First-principles data

Task: estimate the transition-state theory on r2SCAN+rVV10 result for the reaction O-H* + MoOCl4 → O-MoOCl3* + HCl on hydroxylated SiO2(101) in the α-cristobalite phase with 4.9 single (Q³) silanol sites per nm² (1.63 nm² cell, gas at 10 Pa) (remark: not checked against measurements).
Answer: kB T² d ln k_des/dT for the gaseous product at 250 °C 0.44 eV, log10 of the pre-exponential factor for product desorption in s⁻¹ at 250 °C 15.9 and log10 k in s⁻¹ for the product desorption step at 250 °C 11.7